Computed values

* CoIr3 (Pm-3m): r²SCAN calculated E_gap 0.00 eV
* orthorhombic BiK2SbF12 (Cmmm): B3LYP calculated E_gap 5.52 eV
* 4H-SiC(10-10), 5.3 Å thick hydrogen-passivated film: PBE0@PBE calculated E_gap 4.88 eV; vs lab value: bulk SiC (4H, P63mc): band gap 3.23 eV (indirect)
* CuPt-ordered Ga0.5Al0.5As(11-20), t_film = 4.0 Å: HSE06@PBE calculated E_gap 2.38 eV
* orthorhombic SnGeSi2O8 (Pmmm): HSE06@PBE calculated E_gap 4.05 eV
* monoclinic Ti5HfN6(100) (C2/m), t_film = 4.5 Å: GGA-PBEsol calculated E_gap 0.00 eV
* tetragonal MoWN(110) (I4_1md), t_film = 4.5 Å: GGA-PBE calculated E_gap 0.00 eV
* Mo2W, (010) slab, parent-cubic {110} orientation, with a thickness of about 9 Å: DFT-LDA calculated E_gap 0.00 eV